LAK with a full core hole on r2SCAN geometries gives an O atom (neighbours In at 2.06 Å (which has 6 O), In at 2.15 Å (5 O), In at 2.19 Å (5 O)) in a-In–Ga–Zn–O with cation ratio In:Ga:Zn = 3:1:1 (pristine, quenched model 2, 1 eV broadening, energies calibrated against the measured ZnO peak) (remark: not checked against measurements; a learned potential made the glass) a peak cross-section of the O K-edge absorption (1st of 4 peaks) of 1.02 Mb, a peak cross-section of the O K-edge absorption (2nd of 4 peaks) of 0.82 Mb, a peak cross-section of the O K-edge absorption (3rd of 4 peaks) of 0.47 Mb and a peak cross-section of the O K-edge absorption (4th of 4 peaks) of 0.39 Mb.
rev-vdW-DF2 predicts that one Ta adatom on H/Si(100)-(2×1) with H–Si–Si–H dimers (surface reaction allowed) (remark: the same calculation in r2SCAN+rVV10 missed its lab check; it reacts with the surface, and a lower structure may well be missing) has a binding energy against the free atom (positive if bound) of 5.02 eV.
r²SCAN gives CaCu5-type Cu5Y (P6/mmm, hexagonal) (remark: not checked against measurements) a Fermi surface area summed over both spins of 31.9 Å⁻², a mean Fermi velocity of 7.19 ×10⁵ m/s and a density of states at the Fermi level of 0.428 states/(eV atom).
binary-encounter-Bethe (BEB) theory on Hartree-Fock orbitals with an ωB97M-V threshold gives gaseous VCp (name: (cyclopentadienyl)vanadium) (remark: not checked against measurements; Hartree-Fock's electronic state may differ from DFT's) a total electron-impact ionization cross section at 8 eV of 1.25 Å², a total electron-impact ionization cross section at 10 eV of 2.20 Å², a total electron-impact ionization cross section at 12 eV of 3.37 Å², a total electron-impact ionization cross section at 15 eV of 4.89 Å², a total electron-impact ionization cross section at 20 eV of 7.67 Å² and a total electron-impact ionization cross section at 30 eV of 11.5 Å².
GGA-PBEsol predicts that Ni diffusion along the Σ9 (221)[1-10] symmetric tilt grain boundary in fcc Ag (remark: the same calculation in r2SCAN missed its lab check; may depend on the cell's width) has an energy of the pair of substitutional Ni and a vacancy on Ag sites above the most stable state of Ni there of 0.53 eV.
PBEsol + Boltzmann transport with a constant mean free path gives hexagonal Ru3LuB2 (P6/mmm, hexagonal) (r²SCAN geometry) (remark: the same calculation in r2SCAN missed its lab check) an ordinary weak-field Hall coefficient at 295 K (negative if electron-like) (field along a) of 0.396 ×10⁻¹⁰ m³/C, an ordinary weak-field Hall coefficient at 295 K (negative if electron-like) (field along c) of 1.32 ×10⁻¹⁰ m³/C and an ordinary weak-field Hall coefficient at 295 K (negative if electron-like) (averaged over directions) of 0.703 ×10⁻¹⁰ m³/C.
ωB97M-V//ωB97X-D3(BJ) predicts that the pre-reaction complex of the gas-phase protolysis AlH(CH3)2 + N2H4 → AlH(NH2NH)(CH3) + CH4 (singlet spin state) (remark: not checked against measurements) has an enthalpy at 298 K relative to the separated reactants of -109.3 kJ/mol.
HSE06-D3(BJ)//r2SCAN+rVV10 gives MoO2Cl2 adsorbed on a full inhibitor layer of ethanol (bound by EtOH + OH* → C2H5O* + H2O; 3.4 per nm²) on amorphous SiO2 with 4.1 OH/nm² (lateral cell area: 1.45 nm²) (remark: not checked against measurements; one patch of a glass that a learned potential made; the slab has a lower form) a molecular adsorption energy (negative if bound) of -0.70 eV.
r2SCAN-D4//rev-vdW-DF2 predicts that solid Ga2(C10H22N2O2)(Me)4 (C10H22N2O2 has SMILES CC(C)(C)N([O-])CCN([O-])C(C)(C)C) (C2/c phase, molecular solid, 2 formula units in each primitive cell) (remark: the same calculation in rev-vdW-DF2 missed its lab check on differences between like compounds) has a static sublimation energy (no vibrations) of 107.1 kJ/mol, a sublimation enthalpy at 298 K (estimated as the static energy minus 2RT) of 102.1 kJ/mol and a D4 dispersion part of the static sublimation energy of 72.1 kJ/mol.
r2SCAN ΔSCF on HSE06 geometries predicts that a Si atom (bonded to 1 Cl at 2.06 Å and 3 Si at 2.32 to 2.41 Å; bonded to the added Cl; 0.8 Å into the Si from the interface) at a Si dangling bond (backed by three Si, a model of the Pb1 centre) with added Cl (charge 0; at the interface) in a stack of SiO2/Si(001) stack (remark: atoms' shifts narrowly missed their lab check; one small model of the interface; the frozen core made Si's shifts 12% too large in test molecules) has a core-level Si 2p binding-energy shift (relative to the mean line inside the Si without the defect) of 0.91 eV.
r2SCAN+rVV10 predicts that the reaction N-H* + HfCp(NMe2)3 → N-Hf(C5H5)(NMe2)2* + HNMe2 (HfCp(NMe2)3 = (cyclopentadienyl)tris(dimethylamido)hafnium) at a full inhibitor layer of butylamine (bound by BuNH2 → C4H11N*; 1.7 per nm²) on amorphous Si3N4 with 4.3 NH2 and 4.3 NH per nm² (1.16 nm² cell) (remark: not checked against measurements; an unconfirmed saddle; its edge-sharing tetrahedra may be unusually reactive; one patch of a glass that a learned potential made; the slab has a lower form) has a transition-state energy (relative to the separated reactants) of 0.05 eV, an activation barrier (from the adsorbed state) of 1.12 eV and a shift of the transition-state energy by the inhibitor (inhibited less uninhibited surface, each at its best site) of 0.53 eV.
r2SCAN + Boltzmann transport with a constant mean free path gives Cu3Au-type Ir3Hf (r²SCAN geometry) (remark: not checked against measurements) a transverse orbital magnetoresistance Δρ/ρ (averaged over three axes, with field times mean free path at 100 T nm) of 0.87 %, a transverse orbital magnetoresistance Δρ/ρ (averaged over three axes, with field times mean free path at 1000 T nm) of 29 %, a longitudinal orbital magnetoresistance Δρ/ρ (averaged over three axes, with field times mean free path at 100 T nm) of 0.39 % and a longitudinal orbital magnetoresistance Δρ/ρ (averaged over three axes, with field times mean free path at 1000 T nm) of 7.4 %.